DFT results

* ScCoTeSe (P3m1): LDA atomic volume 18.0 A^3/atom
* ordered Si0.5Ge0.5 (No. 194): GFN1-xTB (tight binding) atomic volume 18.6 A^3/atom
* RhPtGa2 (P4/mmm): GGA-PBEsol atomic volume 14.1 A^3/atom
* indium hafnium zirconium silicide (In2HfZrSi2) (No. 164): SevenNet-0 (machine-learned potential) atomic volume 19.5 A^3/atom